DFT results

* WTa8Ti7C16 in P-1, triclinic: r2SCAN incompressibility 307 GPa
* BiThTe in P4/nmm: r2SCAN incompressibility 69 GPa
* Pb3Lu5 in P6_3/mcm, hexagonal: r2SCAN incompressibility 69 GPa
* AuBiO3 in Pnma, orthorhombic: r²SCAN+rVV10 incompressibility 67 GPa
* Zr8C4O3 in C2/m: r2SCAN incompressibility 201 GPa
* CoZr6As2 in P-62m, hexagonal: PBEsol incompressibility 136 GPa
* Ga8Co2Tc in Cmmm, orthorhombic: r2SCAN incompressibility 111 GPa
* Au15Ag20Ti in Pmm2, orthorhombic: PBEsol incompressibility 142 GPa
* AlCu2Ni3 in P4mm, tetragonal: r2SCAN incompressibility 187 GPa
* ScHfSn in P4/nmm: r2SCAN incompressibility 88 GPa
* HgSbAs in P3m1, trigonal: r²SCAN+rVV10 incompressibility 34 GPa
* NbPdGe in Pnma: r²SCAN+rVV10 incompressibility 196 GPa